According to HSE06-D3(BJ)//r2SCAN+rVV10, the reaction O-Co(C5H5)* + N2H4 → O-Co(NHNH2)* + CpH (co-reactant's ligand exchange; following O-H* + CoCp2 → O-Co(C5H5)* + CpH; the grafted Co is bonded to one O and one OH of the surface) on α-cristobalite SiO2(101) with 4.9 single silanols per nm² (1.63 nm² cell) (remark: not checked against measurements; its electronic state is in doubt; the reference surface isn't in its lowest form) has an adsorption energy prior to reaction, negative for binding of -1.42 eV, a reaction energy for the lowest-energy site found, between separated reactants and separated products of 1.07 eV and a reaction energy ΔE, separated reactants → adsorbed products (before desorption) of -0.03 eV.